First-principles data

molybdenum silicide MoSi2 (I4/mmm, tetragonal), Cr on the Si site / RPBE (remark: not checked against measurements) / ΔE_f relative to the most stable Cr site (Mo-rich limit set by E_f = 0 for a native defect): 0.00 eV / ΔE_f relative to the most stable Cr site (Si-rich limit set by E_f = 0 for a native defect): 6.25 eV / formation energy above that of the most favorable Cr site, for chemical potentials at the middle of their allowed range: 2.24 eV
initially clean InP(110) with 6.1 adsorbed HBr molecules per nm², removal of one surface atom as InBr3(g), 1.47 nm² cell / rev-vdW-DF2//r2SCAN+rVV10 (remark: not checked against measurements; a rebuilt layer, which a real surface needn't reach; an upper bound) / lowest removal energy found among the sites, with any ligands supplied by the surface: 1.59 eV
free-standing (001) slab of polar orthorhombic (Pca21) HfO2 with 8 cation layers, polar axis c, in-plane lattice relaxed, with areas as cut, bare, faces named by its polarization as cut / r2SCAN+rVV10 (remark: not checked against measurements; the film left that phase as it relaxed, and what it became depends on the search) / average cation Bader charge in cation layer 7 (counted from the positive polar surface): 2.65 e / average cation Bader charge in cation layer 8 (counted from the positive polar surface): 2.59 e
a-TiO2 (4.1 OH/nm²), reaction O-H* + Ru(EtCp)(NC4H4) → O-Ru(NC4H4)* + EtCpH (Ru(EtCp)(NC4H4) = (ethylcyclopentadienyl)(pyrrolyl)ruthenium), 1.46 nm² cell, gas at 10 Pa / transition-state theory on optB88-vdW//r2SCAN+rVV10 (remark: r2SCAN+rVV10 missed its lab check on sticking probabilities; one patch of a glass that a learned potential made; other bonds change too; the product can fall back, so it assumes a further step that takes 1 s; the saddle may be that of another motion; with estimated vibrations) / log₁₀ of the net reaction rate per surface site (s⁻¹) at 150 °C, side reactions ignored: -18.7 / log₁₀ of the net reaction rate per surface site (s⁻¹) at 250 °C, side reactions ignored: -15.1 / log₁₀ of the net reaction rate per surface site (s⁻¹) at 350 °C, side reactions ignored: -13.5 / log₁₀ of the net reaction rate per surface site (s⁻¹) at 450 °C, side reactions ignored: -13.7
gas-phase reaction ZnMe(OiPr) → ZnMe + OiPr / CCSD(T)//PBE0-D3(BJ) (remark: not checked against measurements) / enthalpy of bond dissociation at 298 K: 393.5 kJ/mol
a-SiO2 (4.1 OH/nm²), reaction O-H* + Ru(EtCp)2 → O-Ru(EtCp)* + EtCpH (Ru(EtCp)2 = bis(ethylcyclopentadienyl)ruthenium) at a full inhibitor layer of (3-aminopropyl)triethoxysilane (bound by APTES + H* → SiC7H18NO2* + C2H6O; 1.4 per nm²), 1.45 nm² cell, gas at 10 Pa / transition-state theory on optB88-vdW//r2SCAN+rVV10 (remark: not checked against measurements; an unconfirmed saddle; one patch of a glass that a learned potential made; the separated products may be too high; the slab has a lower form; with estimated vibrations) / log₁₀ of the net reaction rate per surface site (s⁻¹) at 150 °C, side reactions ignored: -21.3 / log₁₀ of the net reaction rate per surface site (s⁻¹) at 250 °C, side reactions ignored: -17.9 / log₁₀ of the net reaction rate per surface site (s⁻¹) at 350 °C, side reactions ignored: -15.5
gaseous [GaMeCl2]2 / PBE0-D3(BJ) / central-atom-to-ligand Ga-C distance: 1.929 Å / shortest centre–ligand Ga–Cl bond length: 2.132 Å / r_max(Ga–Cl), central atom to ligand: 2.356 Å / IAO charge on the central Ga: 0.79 e / central-atom Ga charge from Bader charge analysis: 1.51 e / spacing between the two central atoms: 3.254 Å
amorphous InGaZnO_x (In/Ga/Zn molar ratio 1/1/2), O atom (neighbours Zn at 1.98 Å (which has 4 O), In at 2.13 Å (4 O), In at 2.26 Å (6 O), In at 2.34 Å (5 O); 2.13 Å from the defect) at an O vacancy holding one H (charge 0; as H on metal; the missing O was bonded to 1 In, 1 Ga and 2 Zn; nearest metals Zn at 1.9 Å, Ga at 2.0 Å, In at 2.1 Å, Zn at 2.3 Å and Zn at 3.4 Å) / LAK on r2SCAN geometries (remark: not checked against measurements; a learned potential made the glass; it may ionize in a larger cell; this form is never the stable one in HSE06) / isotropic hyperfine interaction constant of the ¹⁷O nucleus: -63.8 MHz / principal ¹⁷O hyperfine coupling constant of smallest magnitude: -52.2 MHz / ¹⁷O hyperfine principal value (intermediate in magnitude): -52.5 MHz / ¹⁷O hyperfine principal value (largest in magnitude): -86.5 MHz
tetragonal ZrO2, Pt interstitial, with the pure elements as reservoirs / DFT-HSE06 (remark: a lower state may be missing; an unsure finite-size correction; a hybrid suits this metal reservoir poorly; not checked against measurements) / ΔE_f(q = +5) with the Fermi energy at the VBM: -7.09 eV
RuH(PF2)(PF3)2/Ru(0001) / rev-vdW-DF2 (remark: this method missed its lab check) / ΔE_form (ref. Ru(s), HF(g), PH3(g), H2(g)): -8.23 eV
gallium nitride GaN (P63mc, hexagonal), wurtzite structure, in uniaxial strain normal to (11-20), lateral lattice held / DFT-r2SCAN / elastic strain energy per atom under a tensile strain of 1.2%: 1.7 meV/atom / elastic strain energy per atom under a tensile strain of 3%: 10.7 meV/atom / elastic strain energy per atom under a tensile strain of 6%: 41.7 meV/atom / elastic strain energy per atom under a tensile strain of 9%: 89.5 meV/atom / elastic strain energy per atom under a tensile strain of 12%: 150.8 meV/atom / elastic strain energy per atom under a tensile strain of 15%: 223.0 meV/atom
PhMe adsorbed on Mo(110) / detailed balance with unit sticking on optB88-vdW//rev-vdW-DF2 (remark: the same calculation in rev-vdW-DF2 missed its lab check on binding energies) / log10(k_d/s⁻¹) for desorption at 200 °C: -7.2 / log10(k_d/s⁻¹) for desorption at 300 °C: -2.7 / log10(k_d/s⁻¹) for desorption at 400 °C: 0.4
1/2[1 -1 1](3 1 0) APB in IrAl (CsCl structure) / PBEsol + SOC + Landauer transport (remark: the same calculation in r2SCAN missed its lab check on pure metals' clean boundaries) / specific resistance: 4.63 fΩ m² / R̄: 59.3 % / specific Landauer conductance (per unit area): 0.1281 ×10¹⁵ S/m²
gas-phase reaction SiCl3(CH2CH2CH3) + SiF(OH)(OSiH3)2 → SiCl2(CH2CH2CH3)(OSiF(OSiH3)2) + HCl, second reactant: a molecular model of a silanol beside a fluoride; surface modeled: silica / PBE0-D3(BJ)//ωB97X-D3(BJ) (remark: not checked against measurements; part of the path wasn't followed, so the barrier may be higher) / H(TS) − H(separated reactants) at 298 K on the singlet (S = 0) surface: 51.6 kJ/mol
excess Al atom in non-crystalline Si4O5N2, charge +3, Fermi level at mid-gap, mean over cells' lowest sites / DFT-r2SCAN (remark: not checked against measurements; a learned potential made the glass) / solution energy referenced to bulk Al: 4.51 eV / formation energy with μ_Al set to the energy of an isolated Al atom: 0.92 eV
a-Al2O3 (7.2 OH/nm²), reaction C3H9OSi* + H* → C3H10OSi at a full inhibitor layer of hexamethyldisilazane (bound by SiMe3(NHSiMe3) + H* → SiC3H9* + SiC3H11N; 2.7 per nm²), 1.11 nm² cell / transition-state theory on optB88-vdW//r2SCAN+rVV10 (remark: r2SCAN+rVV10 missed its lab check on layers' densities and losses; one patch of a glass that a learned potential made; the slab has a lower form) / Arrhenius E_a of the forward reaction at 250 °C: 0.30 eV / log10(k_f/s⁻¹) at 250 °C: 10.2 / log10 of the reverse rate constant in s⁻¹ at 250 °C: 12.2 / E_a,des of the gaseous product at 250 °C (Arrhenius): 1.07 eV / log10 of the desorption rate constant of the gaseous product in s⁻¹ at 250 °C: 8.4
H/Si(100)-(2×1) at one H per dimer atom, reaction Si-H* + MoCl5 → Si-MoCl4* + HCl at a full inhibitor layer of butylphosphonic acid (bound by BuPO3H2 + H* → PC4H10O3* + H2; 5.1 per nm²), 1.18 nm² cell, gas at 10 Pa / transition-state theory on optB88-vdW//r2SCAN+rVV10 (remark: not checked against measurements; a surface atom is drawn up, over an unknown barrier; from a constrained structure, not a true saddle; its electronic state is in doubt; other bonds change too; the final products' energy is unknown; with estimated vibrations) / log₁₀ of the net reaction rate per surface site (s⁻¹) at 250 °C, side reactions ignored: -31.4 / log₁₀ of the net reaction rate per surface site (s⁻¹) at 400 °C, side reactions ignored: -24.4 / log₁₀ of the net reaction rate per surface site (s⁻¹) at 550 °C, side reactions ignored: -19.9
polar Pca2₁ ZrO2 containing Sm on 6.25% of cation sites together with compensating O-site vacancies on 1.56% of O sites, stress-free, one quasi-random Zr30Sm2O63 cell, single domain, axis 1 the long one and 3 along the polarization as counted from fluorite / DFT (LDA) (remark: not checked against measurements) / elastic stiffness coefficient c11 (Voigt notation): 376 GPa / elastic stiffness coefficient c22 (Voigt notation): 373 GPa / elastic stiffness coefficient c33 (Voigt notation): 360 GPa / elastic stiffness coefficient c23 (Voigt notation): 128 GPa / elastic stiffness coefficient c13 (Voigt notation): 128 GPa / elastic stiffness coefficient c12 (Voigt notation): 159 GPa
gas-phase reaction InCl3(CO) → InCl3 + CO / a collision-limit estimate on CCSD(T)//PBE0-D3(BJ) (remark: not checked against measurements; at the collision or kT/h limit) / log₁₀ of the upper-bound high-pressure-limit rate coefficient in s⁻¹ at 200 °C: 13.0
zinc-blende SiGe, Si interstitial, an ordered alloy, charge +2, atom: Si with 4 Si at 2.48 to 2.49 Å and 6 Ge at 2.85 Å, part of the defect / r2SCAN ΔSCF (remark: such values missed their lab check; one k-point can split like atoms by about 0.3 eV; the frozen core may make Si's shifts 10 to 20% too large) / Si 2p XPS chemical shift relative to the defect-free host: 1.54 eV / initial-state contribution to the Si 2p core-level shift relative to the perfect crystal: 1.54 eV / core-hole screening component of the silicon 2p XPS chemical shift vs. the defect-free crystal: 0.00 eV
2H-MoS2 (P63/mmc) with As on 2.08% of the S sites (7.7×10²⁰ cm⁻³), bulk layered crystal, periodic array of neutral dopants, at the undoped r2SCAN+rVV10 lattice, no spin-orbit coupling / r2SCAN on r2SCAN+rVV10 geometries (remark: not checked against measurements) / zone-folding-corrected Fermi velocity ratio v_F(doped)/v_F(undoped band): 0.96 / spectral weight of the unfolded band at the Fermi surface: 90 % / contribution of arsenic orbitals to the band on the Fermi surface (FS): 3.6 % / host band weight on the substitution site before doping (at the Fermi surface): 0.7 %
zirconium ruthenium phosphide ZrRuP (Pnma, orthorhombic), r2SCAN structure, axes b < a < c / PBEsol + Boltzmann transport with a constant mean free path (remark: the same calculation in r2SCAN missed its lab check) / ordinary Hall coefficient for B ∥ a and ω_cτ ≪ 1 at 295 K (R_H < 0 for electrons): -0.621 ×10⁻¹⁰ m³/C / normal Hall coefficient at 295 K (low field along b, negative for n-type conduction): 0.562 ×10⁻¹⁰ m³/C / R_H (ordinary, B → 0, B ∥ c, T = 295 K, negative if electron-like): 0.036 ×10⁻¹⁰ m³/C / 295 K ordinary Hall coeff. (low field, avg. over directions, − for electrons, + for holes): -0.008 ×10⁻¹⁰ m³/C
diamond-cubic Ge (Fd-3m, cubic), vacancy–F complex (v_{Ge}–F_{i}), net spin 1 μB at charge 0 and 2 μB at charge -1 / DD-r2SCAN (remark: the spin is unsure) / ΔQ (0/-1): 2.72 amu^½ Å / ΔR_max between charge states 0 and -1: 0.12 Å
the intermediate in the aqueous cleavage of the Hf-N bond of Hf(OH)3-NHHf(OH)3 (a cluster model of the oxidised surface of a nitride of Hf) by HF2⁻, 3 further explicit waters, etchant at 1 mol/L, a path on which the metal first binds the new group; at this point: with the bond whole and a new group other than water on the metal / ωB97M-V/SMD//B3LYP-D4 / bond order (Wiberg) of the Hf–N linkage to the departing fragment: 0.47 / IAO partial charge of the central Hf: 1.74 e / IAO charge on the leaving N: -0.99 e / Wiberg bond order (WBO) of the new hafnium–fluorine bond: 0.63
tungsten silicide WSi2 (I4/mmm, tetragonal), vacancy-assisted Ta migration, on W's site, paired with a vacancy of W, rich limits set by the pure elements or spontaneous vacancies, ignoring other compounds / optB86b-vdW on r2SCAN geometries (remark: the same calculation in r2SCAN missed its lab check; may not be converged with the cell's size; a structure wasn't relaxed in its final electronic state; an upper bound; diffusion in real samples may be far faster) / diffusion activation energy at the equilibrium vacancy concentration under W-rich conditions: 9.60 eV / diffusion activation energy at the equilibrium vacancy concentration under Si-rich conditions: 8.68 eV
SiGe (F-43m) at a substitutional Bi doping level of 2.2×10²⁰ cm⁻³ (Si-site dopant fraction x = 0.926%), ordered alloy, periodic array of neutral dopants, at the undoped r2SCAN lattice / DFT-r2SCAN (remark: not checked against measurements) / (E_F − E_CBM)_SOC − (E_F − E_CBM)_noSOC for the rigid-band pristine host with the same number of electrons: 0.001 eV
H-loss channel forming ZnBr⁻ in DEA to gaseous ZnHBr / PBE0-D3(BJ)//ωB97X-D3(BJ) (remark: not checked against measurements) / thermochemical reaction threshold ΔE(0 K): 1.04 eV
bare Cu(111), reaction [C6H12S]H* + RuO4 → [C6H12S]ORuO2(OH)* at a full inhibitor layer of hexanethiol (bound by HexSH → C6H13S* + ½ H2; 6.1 per nm²), 1.48 nm² cell, gas at 10 Pa / transition-state theory on rev-vdW-DF2//r2SCAN+rVV10 (remark: not checked against measurements; from a constrained structure, not a true saddle; the top may be a constrained point on the way into the layer; with estimated vibrations) / Arrhenius activation energy for reaction from the adsorbed state (250 °C): 1.90 eV / log10(k/s⁻¹) from the adsorbed state at 250 °C: -6.3 / log10 of the reactive sticking probability at 250 °C: -16.3
tetragonal (P42/nmc) HfO2 with La on 12.5% of the cation sites and Ta on 12.5% of the cation sites, stress-free, one quasi-random Hf24La4Ta4O64 cell / DFT-r2SCAN (remark: the same calculation in r2SCAN+rVV10 missed its lab check; the tetragonal cell is distorted, and is tetragonal only on average) / mean strain-clamped static permittivity, electronic plus ionic: 40.9 / minimum principal value of the static relative permittivity tensor at fixed strain: 21.8 / intermediate principal low-frequency dielectric constant at constant strain, ionic plus electronic: 41.0 / maximum principal value of the clamped static dielectric tensor (constant strain): 60.0
InGaZnO4 (amorphous), O atom (bonded to 4 Zn; 3.18 Å from the defect) at an O vacancy (charge 0; the missing O was bonded to 2 In and 2 Zn; nearest metals In at 1.7 Å, Zn at 1.8 Å, In at 2.4 Å, Ga at 3.0 Å and Zn at 3.5 Å) / DFT-r2SCAN (remark: not checked against measurements; a learned potential made the glass; includes a lasting rearrangement of the glass; with the core hole its sign may differ) / O 1s XPS binding energy shift (initial-state approximation) referenced to the mean of all O sites in the defect-free film: -0.14 eV / initial-state O 1s core-level binding energy shift relative to the same atom in the defect-free structure: -0.28 eV
beta-Ga2O3, Co on the Ga site, octahedral Ga site, neutral, 1e20 defects/cm³ / PBEsol (partly with r2SCAN force constants) + T-matrix and Boltzmann transport (remark: the same calculation in r2SCAN missed its lab check) / average phonon-defect scattering rate at 1.5 THz due to force-constant changes only: 0.42 ns⁻¹ / average phonon-defect scattering rate at 2 THz due to force-constant changes only: 1.6 ns⁻¹ / average phonon-defect scattering rate at 3 THz due to force-constant changes only: 5.7 ns⁻¹ / average phonon-defect scattering rate at 4 THz due to force-constant changes only: 24 ns⁻¹ / average phonon-defect scattering rate at 6 THz due to force-constant changes only: 52 ns⁻¹
the reaction CH3N(CH3)CCH* → N(CH3)2* + CHC* on Al/Ni-terminated NiAl(110) / RPBE//rev-vdW-DF2 (remark: not checked against measurements) / reaction energy E_rxn, non-interacting separate adsorbates: 0.57 eV